[rev-vdW-DF2] otherwise H-covered Si(110), band of the bend of SiH bonded to two Cl and Si (the higher in wavenumber of 2 such; one mode per cell) at the reacting site after the step SiHCl3(g) → SiHCl2* + Cl* (at two bonded surface atoms (bare Si and bare Si)), 1.3 nm² cell (remark: the product may have lower forms): harmonic wavenumber = 766 cm-1